Computed values

DFT-r2SCAN predicts that La2RhPt3Ga4 (P-4m2) has a shear modulus μ of 33.5 GPa, an E-modulus of 92.4 GPa, a Poisson's ratio of 0.38, a crystal density of 10.7 g/cm³, a bulk modulus B of 130 GPa and an elastic anisotropy index Aᵁ of 0.27.